DFT results

According to r2SCAN, an Al atom occupying a Ge lattice site (site 3 of 3) in ordered Ge1.5Si1.5N4 [Pm, no. 6] (on 1 of 6 sublattice sites) (remark: doubtful: it includes the strain energy of another functional's geometry) has a substitution energy E_sub of -1.3 eV.